Within HISS, the CsNaTe (100) surface [P4/nmm, tetragonal] (5.2 Å film) is found to have an ionization energy of 3.54 eV.

Hf<sub>10</sub>Ga<sub>6</sub>C [P-31m, trigonal] was studied in HSE06, where its computed band gap equals 0.00 eV.

the NiS<sub>2</sub> (100) surface [Pnnm, orthorhombic] (4.5 Å film) was studied in SOGGA, where its work function equals 4.85 eV.

Within r2SCAN, Au<sub>2</sub>Sb [P6<sub>3</sub>/mmc, hexagonal] is found to have a lattice constant a of 4.125 Å, a lattice constant c of 8.921 Å, a density of 13.03 g/cm³, a mean distance to the nearest neighbour of 2.791 Å and a shortest distance between two atoms of 2.773 Å.

Within HSE06, the Ga<sub>4</sub>P<sub>3</sub>Sb (010) surface [Cm, monoclinic] (4.0 Å film) is found to have a computed band gap of 2.36 eV.

Within r2SCAN, VCrFeSi [F-43m, cubic] (remark: doubtful) is found to have a net moment of 0.25 μB/atom.

Within PBEsol, the Mn<sub>2</sub>ZnC (11-20) surface [R3m, rhombohedral] (8.4 Å film) is found to have a work function of 4.20 eV.

A neutral Br monovacancy in FrNiBr<sub>3</sub> [P6<sub>3</sub>/mmc, hexagonal] (30-atom cell) was studied in DD-RSH-CAM, where its computed widest gap near the Fermi level equals 3.797 eV, its computed gap between filled and empty levels equals 1.900 eV, its net spin moment of the cell equals 11 μB and its largest spin moment on one atom equals 1.833 μB.